First-principles data

low-density a-InGaZnO4 (ρ = 4.75 g/cm³), O atom (neighbours Ga at 1.84 Å (which has 4 O), Ga at 1.89 Å (4 O), In at 2.25 Å (4 O), Zn at 2.44 Å (4 O); 2.61 Å from the defect) at an O vacancy holding two H (charge 0; as two H on metals; the missing O was bonded to 2 In and 1 Zn; nearest metals In at 2.1 Å, In at 2.5 Å, Zn at 2.5 Å, Zn at 2.6 Å and Zn at 3.7 Å); DFT-r2SCAN (remark: such values missed their lab check; a learned potential made the glass); ¹⁷O QCC (C_Q): 4.15 MHz; η (EFG): 0.84